{"compound": "BaAu3Tl3", "space_group": "Pmmn, #59", "method": "SevenNet-l3i5 (machine-learned potential)", "Debye temperature from elastic constants [K]": 84.51}
{"compound": "AgCu2Al4", "space_group": "R-3m, #166", "system": "Zn dopant on an Al site (next to 12 Al), 1/16 substitution", "method": "mBEEF", "remark": "doubtful: it includes the strain energy of another functional's geometry", "ΔE_sub [eV]": 0.0}
{"compound": "Nb5Ir4Zn", "space_group": "P4/mmm, #123", "system": "Sc dopant on a Nb site (site 2 of 3), 1/20 substitution", "method": "DFT (r2SCAN)", "electronic DOS in a window of about ±0.4 eV centered on the Fermi energy [states/eV per atom]": 0.773}
{"compound": "Ca2Cu4Zn3Al", "space_group": "P-4m2, #115", "method": "DFT (r2SCAN)", "electronic DOS in a window of about ±0.4 eV centered on the Fermi energy [states/eV per atom]": 0.417}